Simulation summary

DFT-r2SCAN gives Cu2InFeSe4 in I-42m an a of 5.710 Å and a cell length c of 11.22 Å.
DFT-PBEsol predicts that a (110) thin film of RuCo2Al (about 8 Å thick) has an a of 4.083 Å, a lattice constant b of 5.774 Å, an average distance from each atom to its closest neighbor of 2.446 Å and a thickness t measured between outermost atomic centres of 6.252 Å.
DFT-r2SCAN predicts that a Ca atom occupying an In lattice site in D019 Ti3In in P6_3/mmc (1 in 6) has an a of 5.955 Å, a cell length c of 4.793 Å, an average distance from the dopant site to its 12 nearest neighbors of 3.031 Å and an atomic volume change ΔΩ/Ω0 of 2.216 %.
DFT-r2SCAN predicts that YSc4 in I4/mmm has an a of 3.377 Å, a cell length c of 23.32 Å, a density ρ of 3.355 g/cm3, an average distance from each atom to its closest neighbor of 3.284 Å and a shortest nearest-neighbor distance of 3.261 Å.
DFT-r2SCAN predicts that CsCuS in Cmcm has an a of 5.347 Å, a lattice constant b of 14.92 Å and a cell length c of 5.080 Å.
DFT-r2SCAN predicts that a C atom occupying a N lattice site (next to 3 Ca, 2 Hf and 1 Ta) in Ca2HfTaN4 in P2/m (1 in 16) has an a of 5.593 Å, a lattice constant b of 3.226 Å, a cell length c of 5.869 Å, an average distance from the dopant site to its 6 nearest neighbors of 2.328 Å and an atomic volume change ΔΩ/Ω0 of 0.824 %.
DFT-r2SCAN predicts that a Cd atom occupying a Zn lattice site in hexagonal zinc metatitanate (1 in 8) has an a of 5.097 Å, a cell length c of 13.99 Å, an average distance from the dopant site to its 6 nearest neighbors of 2.254 Å and an atomic volume change ΔΩ/Ω0 of 1.861 %.
r2SCAN+rVV10 predicts that a Cl atom occupying a Se lattice site (site 1 of 4) in ZrSn3Se8 in P-1 (1 in 16) has an a of 3.824 Å, a lattice constant b of 6.670 Å, a cell length c of 13.05 Å, an average distance from the dopant site to its 3 nearest neighbors of 2.800 Å and an atomic volume change ΔΩ/Ω0 of 0.728 %.